Relaxed structures from a DFT study of Cr on Si's site at the Si core of the basal 90° Shockley partial in SiC (P63mc)

They can include metastable forms and reference structures, such as a clean host or a free molecule. Learned potentials proposed many of the starting structures, and made any amorphous part.

The defect in the dipole's cell (C448CrSi447, net moment 2 μB), relaxed in r2SCAN:
896
Lattice="19.5527 -20.1928 -1.5565 17.7566 20.1928 1.5522 0 0 12.3107" pbc="T T T"
Si 8.974 -2.386 -0.185
C 8.889 -5.504 -0.064
C 17.585 -17.962 -0.014
Si 19.375 -17.34 -0.009
C 19.458 -15.447 -0.011
Si 15.943 -14.791 -0.011
Si 21.246 -14.823 -0.012
C 15.972 -12.902 -0.012
C 21.284 -12.92 -0.014
Si 14.206 -12.274 -0.012
Si 19.513 -12.287 -0.012
Si 24.853 -12.309 -0.02
C 14.204 -10.401 -0.013
C 19.519 -10.395 -0.012
C 24.864 -10.397 -0.015
Si 12.428 -9.79 -0.014
Si 17.741 -9.765 -0.011
Si 23.081 -9.757 -0.013
Si 28.433 -9.758 -0.016
C 12.41 -7.916 -0.019
C 17.717 -7.873 -0.011
C 23.07 -7.848 -0.01
C 28.442 -7.827 -0.01
Si 8.882 -7.354 -0.035
Si 14.169 -7.282 -0.013
Si 19.486 -7.241 -0.01
Si 24.851 -7.202 -0.01
Si 30.234 -7.2 -0.017
C 14.127 -5.405 -0.009
C 19.43 -5.351 -0.009
C 24.815 -5.296 -0.005
C 30.261 -5.282 -0.021
Si 10.643 -4.887 -0.02
Si 5.41 -4.812 -0.022
Si 15.871 -4.748 -0.007
Si 21.194 -4.707 -0.01
Si 32.084 -4.683 -0.013
Si 26.601 -4.627 0.017
C 10.652 -3.055 -0.01
C 5.492 -2.926 -0.019
C 15.77 -2.857 0
C 21.076 -2.812 -0.013
C 32.179 -2.779 -0.023
C 26.491 -2.72 0.034
Si 13.986 -2.253 0.002
Si 3.792 -2.238 0.01
Si 19.259 -2.198 -0.007
Si 24.613 -2.123 0
Si 30.393 -2.093 -0.034
C 13.783 -0.365 0.026
C 19.052 -0.312 -0.004
C 36.017 -0.302 -0.006
C 4.058 -0.345 0.071
Si 5.934 0.244 0.122
Si 11.99 0.23 0.07
Si 27.185 0.514 0.38
Si 9.406 0.205 1.201
C 8.072 -3.028 1.362
Si 25.082 0.523 1.407
C 8.968 2.097 1.412
C 20.236 -17.978 1.533
C 22.122 -15.465 1.529
C 16.81 -15.429 1.527
Si 18.587 -14.806 1.527
Si 23.922 -14.85 1.521
C 13.326 -12.881 1.528
C 18.624 -12.911 1.526
C 23.954 -12.938 1.521
Si 16.857 -12.28 1.526
Si 22.179 -12.295 1.525
C 11.548 -10.411 1.526
C 16.859 -10.397 1.526
C 22.189 -10.395 1.526
C 27.54 -10.406 1.522
Si 9.772 -9.808 1.523
Si 15.083 -9.776 1.526
Si 20.406 -9.762 1.527
Si 25.76 -9.753 1.524
C 9.764 -7.943 1.511
C 15.06 -7.893 1.525
C 20.387 -7.863 1.529
C 25.76 -7.83 1.528
Si 11.528 -7.325 1.525
Si 16.821 -7.256 1.528
Si 22.162 -7.228 1.529
Si 27.548 -7.183 1.533
C 6.257 -5.456 1.515
C 11.507 -5.464 1.528
C 16.768 -5.371 1.531
C 22.11 -5.333 1.53
C 27.552 -5.252 1.544
Si 8.029 -4.877 1.457
Si 13.239 -4.786 1.529
Si 18.522 -4.726 1.531
Si 23.882 -4.679 1.532
Si 29.389 -4.639 1.532
C 2.892 -2.87 1.541
C 13.166 -2.896 1.541
C 18.407 -2.833 1.533
C 23.757 -2.785 1.533
C 29.527 -2.747 1.531
Si 6.374 -2.358 1.525
Si 11.395 -2.31 1.525
Si 16.606 -2.216 1.541
Si 21.925 -2.177 1.531
Si 33.126 -2.169 1.527
C 21.688 -0.294 1.529
C 33.37 -0.276 1.501
Si 19.889 0.328 1.539
Si 35.17 0.339 1.524
Si 29.96 0.413 1.526
C 14.381 2.179 1.549
C 19.723 2.221 1.541
Si 5.184 2.798 1.544
Si 10.753 2.759 1.514
Si 16.153 2.823 1.545
Si 21.468 2.864 1.539
Si 31.87 2.903 1.544
C 5.25 4.699 1.535
C 10.688 4.662 1.53
C 16.067 4.714 1.542
C 21.396 4.749 1.545
C 31.927 4.786 1.543
Si 7.058 5.31 1.508
Si 12.47 5.318 1.539
Si 17.838 5.356 1.542
Si 28.427 5.457 1.548
C 7.078 7.232 1.526
C 12.444 7.229 1.54
C 17.798 7.251 1.543
C 23.119 7.281 1.547
C 28.426 7.321 1.543
Si 10.655 7.857 1.537
Si 16.013 7.871 1.542
Si 21.342 7.887 1.544
Si 26.651 7.914 1.548
C 10.658 9.776 1.541
C 16.007 9.766 1.543
C 21.329 9.765 1.542
C 26.643 9.775 1.538
Si 14.23 10.404 1.543
Si 19.558 10.396 1.543
Si 24.867 10.382 1.54
C 24.866 12.25 1.535
C 14.252 12.311 1.546
C 19.573 12.287 1.544
Si 16.041 12.931 1.546
Si 21.348 12.898 1.541
C 16.098 14.825 1.548
C 21.39 14.781 1.542
Si 17.894 15.451 1.549
Cr 27.632 -2.121 1.597
C 11.155 -0.42 1.591
C 1.349 -0.316 1.55
C 16.389 -0.33 1.558
Si 3.155 0.303 1.567
Si 14.568 0.286 1.582
C 3.356 2.195 1.55
C 30.1 2.302 1.558
C 24.915 2.378 1.551
Si 26.667 2.984 1.603
C 26.667 4.841 1.574
Si 23.147 5.402 1.551
C 18.009 17.347 1.555
Si 16.262 17.996 1.551
C 28.216 -0.21 1.741
C 6.747 -0.522 1.758
C 8.278 -0.526 2.471
Si 8.808 -2.357 2.905
Si 8.882 -7.34 3.045
C 8.878 -5.48 3.019
Si 10.617 -4.831 3.049
Si 24.65 -2.123 3.05
C 24.4 -0.24 3.003
C 30.84 -0.236 3.022
Si 22.548 0.359 3.049
Si 7.943 2.721 2.971
C 7.955 4.644 3.025
C 17.58 -17.962 3.066
Si 19.371 -17.339 3.069
C 19.455 -15.446 3.067
Si 15.952 -14.78 3.067
Si 21.243 -14.821 3.066
C 15.978 -12.895 3.067
C 21.283 -12.92 3.064
Si 14.209 -12.276 3.068
Si 19.511 -12.287 3.066
Si 24.855 -12.31 3.057
C 14.206 -10.403 3.066
C 19.519 -10.396 3.067
C 24.866 -10.398 3.063
Si 12.431 -9.795 3.064
Si 17.74 -9.766 3.067
Si 23.082 -9.757 3.065
Si 28.433 -9.757 3.063
C 12.416 -7.926 3.059
C 17.716 -7.874 3.067
C 23.072 -7.847 3.067
C 28.441 -7.826 3.072
Si 14.171 -7.283 3.063
Si 19.485 -7.242 3.068
Si 24.853 -7.202 3.068
Si 30.235 -7.201 3.074
C 14.13 -5.406 3.064
C 19.429 -5.353 3.07
C 24.82 -5.295 3.068
C 30.263 -5.282 3.083
Si 5.41 -4.818 3.064
Si 15.87 -4.746 3.07
Si 21.192 -4.709 3.07
Si 32.09 -4.69 3.074
Si 26.607 -4.626 3.084
C 5.498 -2.94 3.072
C 10.574 -2.936 3.055
C 15.767 -2.852 3.077
C 21.07 -2.817 3.071
C 32.197 -2.796 3.083
C 26.506 -2.715 3.127
Si 3.787 -2.247 3.08
Si 13.977 -2.247 3.085
Si 19.256 -2.199 3.074
Si 30.429 -2.095 3.073
C 13.697 -0.365 3.139
C 3.975 -0.349 3.11
C 19.042 -0.315 3.072
C 36.007 -0.3 3.076
Si 5.768 0.241 3.145
Si 0.509 0.323 3.093
Si 17.244 0.312 3.085
Si 32.579 0.368 3.055
C 6.07 2.132 3.067
C 11.662 2.121 3.086
C 17.069 2.205 3.081
C 22.353 2.246 3.081
C 32.719 2.261 3.078
Si 2.491 2.832 3.092
Si 13.453 2.784 3.089
Si 18.824 2.844 3.078
Si 24.072 2.926 3.1
Si 34.492 2.875 3.077
Si 29.284 3.001 3.093
C 13.377 4.683 3.08
C 18.74 4.731 3.08
C 24.031 4.798 3.1
C 29.302 4.852 3.083
Si 9.759 5.281 3.064
Si 15.157 5.337 3.082
Si 20.5 5.373 3.082
Si 25.784 5.442 3.107
Si 31.073 5.438 3.082
C 9.759 7.211 3.074
C 15.122 7.24 3.081
C 20.463 7.262 3.082
C 25.77 7.309 3.091
Si 7.978 7.865 3.069
Si 13.333 7.863 3.081
Si 18.683 7.879 3.081
Si 23.994 7.902 3.085
Si 29.31 7.919 3.082
C 13.332 9.77 3.082
C 18.672 9.766 3.081
C 23.983 9.769 3.079
Si 11.553 10.423 3.081
Si 16.899 10.4 3.082
Si 22.211 10.39 3.08
C 11.569 12.347 3.084
C 16.92 12.299 3.084
C 22.217 12.27 3.08
Si 18.701 12.919 3.084
Si 23.99 12.868 3.073
Si 13.367 12.955 3.083
C 18.755 14.808 3.086
C 13.413 14.856 3.085
Si 20.541 15.428 3.084
Si 15.225 15.47 3.087
C 15.335 17.368 3.088
Si 18.915 17.98 3.094
Si 11.82 0.221 3.187
C 27.533 2.373 3.15
Si 27.894 0.56 3.449
Si 8.34 0.214 4.292
C 8.058 -3.007 4.495
Si 29.983 0.544 4.478
C 8.797 2.083 4.502
C 20.235 -17.977 4.607
Si 22.041 -17.358 4.61
C 22.121 -15.463 4.603
C 16.807 -15.433 4.606
Si 18.586 -14.808 4.607
Si 23.921 -14.848 4.596
C 13.323 -12.888 4.607
C 18.623 -12.912 4.605
C 23.954 -12.937 4.596
Si 16.857 -12.28 4.606
Si 22.178 -12.295 4.602
C 11.549 -10.41 4.603
C 16.859 -10.397 4.606
C 22.19 -10.394 4.604
C 27.539 -10.407 4.599
Si 9.772 -9.809 4.598
Si 15.083 -9.774 4.605
Si 20.407 -9.761 4.605
Si 25.76 -9.753 4.602
C 9.764 -7.946 4.583
C 15.06 -7.89 4.604
C 20.389 -7.86 4.606
C 25.759 -7.829 4.607
Si 11.527 -7.323 4.589
Si 16.821 -7.256 4.606
Si 22.165 -7.224 4.606
Si 27.543 -7.178 4.613
C 6.258 -5.463 4.597
C 11.505 -5.458 4.582
C 16.767 -5.371 4.609
C 22.118 -5.327 4.608
C 27.533 -5.245 4.626
Si 8.021 -4.868 4.556
Si 13.246 -4.798 4.603
Si 18.521 -4.726 4.609
Si 23.894 -4.67 4.607
Si 29.338 -4.601 4.607
C 2.894 -2.865 4.621
C 13.18 -2.917 4.612
C 18.405 -2.833 4.613
C 23.787 -2.769 4.605
C 29.337 -2.625 4.601
Si 11.414 -2.363 4.625
Si 6.378 -2.299 4.608
Si 16.607 -2.216 4.616
Si 21.935 -2.173 4.605
Si 33.138 -2.171 4.612
C 1.364 -0.316 4.641
C 16.402 -0.33 4.623
C 21.687 -0.293 4.58
C 33.372 -0.279 4.61
Si 14.593 0.288 4.64
Si 19.887 0.328 4.602
Si 35.168 0.34 4.619
Si 25.118 0.386 4.598
C 3.371 2.19 4.634
C 14.397 2.181 4.622
C 19.719 2.221 4.616
C 24.959 2.283 4.631
C 30.146 2.394 4.623
Si 10.683 2.686 4.598
Si 5.204 2.783 4.627
Si 16.16 2.826 4.62
Si 21.462 2.865 4.617
Si 31.897 2.94 4.618
C 10.655 4.621 4.609
C 5.258 4.689 4.615
C 16.072 4.715 4.619
C 21.393 4.75 4.621
C 26.664 4.832 4.649
C 31.943 4.811 4.619
Si 7.065 5.296 4.587
Si 12.453 5.298 4.615
Si 17.84 5.357 4.62
Si 23.141 5.414 4.627
Si 28.427 5.447 4.631
C 7.081 7.224 4.603
C 12.436 7.218 4.617
C 17.799 7.252 4.62
C 23.115 7.289 4.624
C 28.426 7.315 4.623
Si 10.653 7.857 4.614
Si 16.014 7.872 4.619
Si 21.34 7.89 4.621
Si 26.651 7.913 4.626
C 10.658 9.776 4.618
C 16.007 9.767 4.62
C 21.328 9.766 4.62
C 26.643 9.773 4.616
Si 14.23 10.407 4.62
Si 19.557 10.397 4.621
Si 24.868 10.384 4.617
C 14.252 12.314 4.622
C 19.572 12.287 4.622
C 24.867 12.254 4.611
Si 16.041 12.932 4.623
Si 21.347 12.898 4.62
C 16.097 14.827 4.625
C 21.39 14.779 4.621
Si 17.894 15.452 4.626
C 18.008 17.35 4.632
Si 16.259 17.997 4.63
Si 27.373 -2.06 4.673
C 6.595 -0.402 4.687
Si 3.183 0.299 4.667
Si 26.671 2.97 4.676
C 11.024 -0.533 4.835
C 26.895 -0.231 4.797
C 9.482 -0.554 5.512
Si 8.974 -2.386 5.97
C 17.583 -17.963 6.142
Si 19.374 -17.341 6.146
C 19.457 -15.448 6.145
Si 15.941 -14.794 6.144
Si 21.245 -14.823 6.144
C 15.97 -12.904 6.144
C 21.284 -12.92 6.142
Si 14.206 -12.274 6.144
Si 19.512 -12.287 6.143
Si 24.853 -12.309 6.135
C 14.204 -10.401 6.143
C 19.519 -10.395 6.144
C 24.865 -10.397 6.14
Si 12.428 -9.79 6.141
Si 17.741 -9.765 6.144
Si 23.083 -9.755 6.143
Si 28.433 -9.759 6.139
C 12.41 -7.916 6.136
C 17.718 -7.872 6.145
C 23.074 -7.844 6.145
C 28.442 -7.83 6.146
Si 8.882 -7.354 6.12
Si 14.169 -7.282 6.143
Si 19.486 -7.241 6.145
Si 24.856 -7.197 6.146
Si 30.234 -7.203 6.137
C 8.889 -5.504 6.092
C 14.127 -5.405 6.146
C 19.431 -5.351 6.147
C 30.261 -5.285 6.133
Si 10.643 -4.887 6.136
Si 5.41 -4.812 6.134
Si 15.871 -4.748 6.148
Si 21.195 -4.707 6.146
Si 32.083 -4.687 6.143
C 10.652 -3.055 6.146
C 5.492 -2.926 6.136
C 21.075 -2.812 6.146
C 32.167 -2.781 6.138
Si 30.377 -2.105 6.126
C 24.232 -0.261 6.103
C 30.651 -0.214 6.082
Si 22.487 0.35 6.128
Si 32.504 0.373 6.126
C 11.689 2.122 6.141
Si 7.954 2.724 6.09
C 7.959 4.647 6.125
Si 9.76 5.285 6.144
Si 7.978 7.865 6.146
C 24.826 -5.285 6.151
Si 26.617 -4.617 6.185
C 15.77 -2.857 6.155
C 26.562 -2.683 6.25
Si 13.986 -2.253 6.158
Si 3.793 -2.238 6.165
Si 19.258 -2.198 6.15
Si 24.635 -2.116 6.166
C 13.783 -0.365 6.182
C 4.058 -0.345 6.226
C 19.052 -0.312 6.153
C 36.018 -0.302 6.151
Si 11.99 0.23 6.225
Si 0.505 0.324 6.168
Si 17.238 0.312 6.166
C 6.101 2.141 6.183
C 17.067 2.205 6.162
C 22.345 2.245 6.151
C 32.703 2.259 6.156
C 27.517 2.353 6.228
Si 13.465 2.796 6.152
Si 18.824 2.841 6.158
Si 24.066 2.932 6.154
Si 29.271 2.948 6.177
Si 34.485 2.869 6.158
C 13.382 4.69 6.155
C 18.741 4.729 6.159
C 24.028 4.801 6.159
C 29.294 4.821 6.169
Si 15.16 5.34 6.156
Si 20.501 5.372 6.16
Si 25.783 5.441 6.181
Si 31.065 5.426 6.16
C 9.759 7.213 6.151
C 15.124 7.242 6.157
C 20.463 7.261 6.16
C 25.77 7.308 6.167
Si 13.334 7.862 6.155
Si 18.683 7.878 6.16
Si 23.994 7.902 6.163
Si 29.31 7.92 6.16
C 13.334 9.767 6.157
C 18.672 9.765 6.16
C 23.983 9.769 6.157
Si 11.556 10.417 6.158
Si 16.899 10.4 6.16
Si 22.211 10.389 6.158
C 11.574 12.336 6.161
C 16.919 12.299 6.161
C 22.217 12.269 6.157
Si 18.701 12.919 6.161
Si 23.991 12.865 6.152
Si 13.37 12.951 6.163
C 18.755 14.809 6.164
C 13.419 14.851 6.167
Si 20.541 15.43 6.163
Si 15.228 15.468 6.166
C 15.342 17.366 6.171
Si 18.917 17.981 6.175
Si 5.934 0.244 6.277
Si 27.17 0.537 6.527
Si 9.406 0.205 7.356
C 8.072 -3.028 7.517
Si 8.029 -4.877 7.612
Si 25.078 0.532 7.559
C 8.968 2.097 7.568
C 20.236 -17.979 7.688
C 22.122 -15.465 7.684
C 16.808 -15.431 7.682
Si 18.586 -14.807 7.682
Si 23.922 -14.85 7.676
C 13.326 -12.882 7.683
C 18.624 -12.911 7.682
C 23.954 -12.938 7.676
Si 16.857 -12.28 7.682
Si 22.179 -12.294 7.68
C 11.548 -10.411 7.681
C 16.859 -10.397 7.682
C 22.19 -10.394 7.681
C 27.54 -10.407 7.677
Si 9.772 -9.808 7.679
Si 15.083 -9.776 7.682
Si 20.407 -9.761 7.683
Si 25.76 -9.753 7.679
C 9.764 -7.943 7.666
C 15.06 -7.893 7.68
C 20.388 -7.862 7.684
C 25.761 -7.831 7.684
Si 11.528 -7.325 7.681
Si 16.821 -7.256 7.683
Si 22.164 -7.225 7.684
Si 27.548 -7.187 7.689
C 6.257 -5.456 7.67
C 11.507 -5.464 7.684
C 16.768 -5.371 7.686
C 22.114 -5.331 7.686
C 27.556 -5.267 7.7
Si 13.239 -4.787 7.684
Si 18.521 -4.726 7.686
Si 23.888 -4.676 7.687
Si 29.384 -4.654 7.687
C 2.892 -2.871 7.696
C 13.165 -2.896 7.696
C 18.405 -2.833 7.689
C 23.769 -2.782 7.689
C 29.456 -2.757 7.688
Si 6.374 -2.358 7.681
Si 11.395 -2.31 7.68
Si 16.605 -2.216 7.696
Si 21.931 -2.175 7.687
Si 33.121 -2.171 7.682
C 11.155 -0.42 7.747
C 1.35 -0.316 7.706
C 16.389 -0.33 7.713
C 21.69 -0.293 7.685
C 33.367 -0.279 7.657
Si 3.156 0.303 7.723
Si 14.568 0.286 7.737
Si 19.891 0.328 7.695
Si 35.168 0.338 7.68
Si 29.931 0.396 7.68
C 3.357 2.195 7.706
C 14.381 2.179 7.705
C 19.724 2.221 7.697
C 30.086 2.29 7.714
C 24.912 2.384 7.707
Si 5.184 2.798 7.699
Si 10.753 2.759 7.67
Si 16.153 2.823 7.7
Si 21.469 2.865 7.695
Si 31.861 2.896 7.699
C 5.251 4.699 7.69
C 10.688 4.662 7.685
C 16.067 4.714 7.697
C 21.396 4.749 7.7
C 26.666 4.845 7.729
C 31.923 4.781 7.698
Si 7.058 5.31 7.663
Si 12.47 5.318 7.694
Si 17.838 5.356 7.697
Si 23.147 5.402 7.706
Si 28.427 5.458 7.704
C 7.078 7.232 7.681
C 12.444 7.229 7.695
C 17.798 7.251 7.698
C 23.119 7.281 7.702
C 28.426 7.322 7.698
Si 10.655 7.856 7.692
Si 16.013 7.871 7.698
Si 21.342 7.887 7.699
Si 26.651 7.914 7.703
C 10.658 9.775 7.696
C 16.007 9.766 7.698
C 21.329 9.765 7.697
C 26.643 9.775 7.693
Si 14.23 10.404 7.698
Si 19.558 10.396 7.698
Si 24.867 10.382 7.695
C 24.865 12.25 7.69
C 14.252 12.311 7.701
C 19.573 12.287 7.699
Si 16.041 12.931 7.701
Si 21.348 12.898 7.697
C 16.098 14.825 7.704
C 21.391 14.78 7.698
Si 17.894 15.45 7.704
C 18.01 17.347 7.711
Si 16.262 17.996 7.708
Si 27.662 -2.091 7.761
Si 26.664 2.989 7.759
C 6.747 -0.522 7.913
C 28.16 -0.239 7.892
C 8.278 -0.526 8.626
Si 8.808 -2.357 9.06
Si 7.943 2.72 9.126
C 17.58 -17.962 9.22
Si 19.371 -17.339 9.224
C 19.455 -15.447 9.222
Si 15.952 -14.78 9.222
Si 21.243 -14.821 9.221
C 15.977 -12.896 9.222
C 21.283 -12.92 9.219
Si 14.208 -12.276 9.223
Si 19.511 -12.287 9.221
Si 24.855 -12.311 9.213
C 14.206 -10.404 9.222
C 19.519 -10.395 9.221
C 24.866 -10.398 9.218
Si 12.431 -9.795 9.219
Si 17.74 -9.766 9.222
Si 23.083 -9.756 9.22
Si 28.433 -9.759 9.219
C 12.416 -7.926 9.214
C 17.716 -7.874 9.222
C 23.074 -7.845 9.222
C 28.442 -7.83 9.228
Si 8.882 -7.34 9.2
Si 14.171 -7.283 9.218
Si 19.485 -7.242 9.223
Si 24.856 -7.199 9.223
Si 30.234 -7.203 9.23
C 8.878 -5.48 9.175
C 14.13 -5.406 9.219
C 19.429 -5.353 9.225
C 24.828 -5.289 9.223
C 30.262 -5.286 9.239
Si 5.41 -4.818 9.22
Si 10.617 -4.831 9.204
Si 15.87 -4.746 9.225
Si 21.193 -4.709 9.224
Si 32.089 -4.694 9.229
Si 26.619 -4.62 9.228
C 5.498 -2.94 9.228
C 10.574 -2.936 9.211
C 15.766 -2.853 9.232
C 21.069 -2.817 9.222
C 32.186 -2.799 9.233
C 26.569 -2.688 9.226
Si 3.788 -2.247 9.235
Si 13.977 -2.247 9.24
Si 19.256 -2.199 9.227
Si 24.676 -2.121 9.197
Si 30.414 -2.109 9.225
C 19.043 -0.315 9.227
C 36.008 -0.3 9.23
C 24.408 -0.238 9.157
C 30.824 -0.246 9.171
Si 0.509 0.322 9.248
Si 17.244 0.312 9.24
Si 22.552 0.359 9.204
Si 32.569 0.363 9.207
C 6.071 2.132 9.222
C 11.662 2.121 9.241
C 17.069 2.205 9.237
C 22.354 2.246 9.236
C 32.714 2.257 9.232
Si 2.491 2.832 9.247
Si 13.453 2.784 9.244
Si 18.824 2.844 9.234
Si 34.489 2.872 9.232
Si 29.279 3 9.249
C 7.955 4.644 9.181
C 13.377 4.683 9.235
C 18.741 4.731 9.236
C 29.301 4.852 9.238
Si 9.759 5.281 9.219
Si 15.157 5.337 9.237
Si 20.501 5.373 9.237
Si 31.071 5.437 9.237
C 9.759 7.21 9.229
C 15.122 7.24 9.237
C 20.463 7.262 9.238
C 25.77 7.309 9.247
Si 7.978 7.865 9.224
Si 13.333 7.862 9.236
Si 18.683 7.878 9.237
Si 23.994 7.902 9.241
Si 29.31 7.919 9.237
C 13.332 9.769 9.238
C 18.672 9.765 9.237
C 23.983 9.769 9.235
Si 11.553 10.422 9.236
Si 16.899 10.4 9.237
Si 22.211 10.39 9.236
C 11.569 12.346 9.239
C 16.92 12.298 9.239
C 22.217 12.27 9.235
Si 18.701 12.918 9.239
Si 23.99 12.868 9.228
Si 13.367 12.953 9.239
C 18.755 14.808 9.241
C 13.413 14.854 9.24
Si 20.541 15.428 9.239
Si 15.224 15.469 9.242
C 15.332 17.367 9.244
Si 18.916 17.98 9.25
C 13.697 -0.365 9.295
C 3.976 -0.349 9.265
Si 5.768 0.241 9.301
Si 11.82 0.221 9.342
C 27.53 2.375 9.305
Si 24.071 2.928 9.257
C 24.031 4.799 9.256
Si 25.784 5.442 9.263
Si 27.88 0.562 9.601
Si 8.34 0.214 10.448
Si 29.977 0.544 10.629
C 9.764 -7.946 10.739
Si 11.527 -7.323 10.744
C 11.506 -5.458 10.737
Si 8.021 -4.868 10.711
C 8.058 -3.007 10.651
C 23.787 -2.769 10.744
C 21.689 -0.293 10.735
C 8.797 2.083 10.657
Si 7.065 5.296 10.742
C 20.235 -17.977 10.762
Si 22.041 -17.358 10.765
C 22.121 -15.463 10.758
C 16.808 -15.432 10.761
Si 18.587 -14.808 10.762
Si 23.921 -14.848 10.751
C 13.323 -12.888 10.762
C 18.624 -12.912 10.761
C 23.954 -12.937 10.752
Si 16.857 -12.279 10.761
Si 22.178 -12.295 10.757
C 11.549 -10.411 10.758
C 16.859 -10.396 10.761
C 22.189 -10.394 10.759
C 27.539 -10.408 10.754
Si 9.772 -9.809 10.754
Si 15.083 -9.774 10.76
Si 20.407 -9.761 10.76
Si 25.76 -9.753 10.757
C 15.06 -7.89 10.759
C 20.389 -7.861 10.761
C 25.759 -7.83 10.762
Si 16.821 -7.256 10.761
Si 22.165 -7.224 10.761
Si 27.543 -7.179 10.766
C 6.258 -5.463 10.752
C 16.767 -5.371 10.764
C 22.117 -5.327 10.762
C 27.533 -5.247 10.777
Si 13.246 -4.798 10.758
Si 18.521 -4.726 10.764
Si 23.893 -4.671 10.759
Si 29.337 -4.601 10.765
C 2.894 -2.865 10.776
C 13.18 -2.917 10.768
C 18.405 -2.834 10.767
C 29.336 -2.626 10.763
Si 11.414 -2.363 10.781
Si 6.378 -2.299 10.763
Si 16.607 -2.216 10.771
Si 21.936 -2.174 10.753
Si 33.138 -2.171 10.761
Si 27.37 -2.066 10.825
C 6.595 -0.402 10.842
C 1.364 -0.316 10.796
C 16.402 -0.33 10.778
C 33.37 -0.279 10.76
Si 3.183 0.299 10.822
Si 14.593 0.288 10.795
Si 19.889 0.328 10.757
Si 35.167 0.339 10.771
Si 25.119 0.385 10.755
C 3.371 2.19 10.789
C 14.397 2.181 10.778
C 19.719 2.22 10.771
C 24.959 2.283 10.788
C 30.145 2.394 10.776
Si 10.683 2.686 10.753
Si 5.204 2.783 10.782
Si 16.161 2.826 10.776
Si 21.462 2.864 10.773
Si 31.896 2.939 10.773
Si 26.672 2.967 10.834
C 10.655 4.621 10.765
C 5.258 4.689 10.77
C 16.072 4.715 10.774
C 21.393 4.75 10.776
C 26.664 4.83 10.806
C 31.943 4.811 10.774
Si 12.453 5.298 10.771
Si 17.84 5.357 10.775
Si 23.141 5.414 10.783
Si 28.427 5.447 10.787
C 7.081 7.224 10.759
C 12.436 7.218 10.773
C 17.8 7.252 10.775
C 23.115 7.289 10.78
C 28.426 7.315 10.779
Si 10.653 7.857 10.769
Si 16.014 7.872 10.775
Si 21.34 7.89 10.777
Si 26.651 7.913 10.782
C 10.658 9.775 10.773
C 16.007 9.767 10.776
C 21.328 9.766 10.775
C 26.643 9.773 10.771
Si 14.23 10.406 10.775
Si 19.557 10.396 10.776
Si 24.868 10.384 10.772
C 14.252 12.314 10.778
C 19.572 12.286 10.777
C 24.867 12.254 10.767
Si 16.041 12.932 10.778
Si 21.347 12.898 10.775
C 16.098 14.826 10.78
C 21.39 14.779 10.776
Si 17.894 15.452 10.781
C 18.009 17.35 10.787
Si 16.259 17.996 10.784
C 11.024 -0.533 10.991
C 26.894 -0.236 10.953
C 9.482 -0.554 11.668
C 30.663 -0.205 12.233
Si 7.954 2.724 12.245
C 24.232 -0.263 12.258
Si 0.504 0.324 12.322
Si 17.238 0.312 12.32
Si 22.487 0.35 12.284
Si 32.51 0.377 12.278
C 6.101 2.141 12.338
C 11.689 2.122 12.296
C 17.067 2.204 12.317
C 22.345 2.245 12.307
C 32.707 2.262 12.31
Si 13.465 2.796 12.308
Si 18.824 2.841 12.314
Si 24.067 2.93 12.311
Si 29.273 2.946 12.332
Si 34.488 2.871 12.313
C 7.959 4.647 12.28
C 13.382 4.69 12.31
C 18.74 4.729 12.314
C 24.029 4.799 12.315
C 29.294 4.82 12.324
Si 9.76 5.285 12.299
Si 15.16 5.34 12.311
Si 20.501 5.372 12.316
Si 25.783 5.439 12.337
Si 31.065 5.426 12.315
C 9.759 7.213 12.307
C 15.124 7.242 12.313
C 20.463 7.261 12.316
C 25.77 7.307 12.323
Si 7.978 7.865 12.301
Si 13.334 7.862 12.311
Si 18.683 7.878 12.315
Si 23.994 7.901 12.318
Si 29.31 7.92 12.315
C 13.334 9.767 12.313
C 18.672 9.765 12.315
C 23.984 9.768 12.312
Si 11.555 10.417 12.313
Si 16.899 10.4 12.315
Si 22.211 10.389 12.313
C 11.574 12.336 12.318
C 16.919 12.299 12.317
C 22.217 12.269 12.313
Si 18.701 12.919 12.316
Si 23.991 12.865 12.308
Si 13.37 12.951 12.319
C 18.755 14.809 12.319
C 13.419 14.85 12.322
Si 20.541 15.43 12.318
Si 15.228 15.468 12.32
C 15.343 17.366 12.322
Si 18.917 17.981 12.329
C 27.519 2.344 12.385
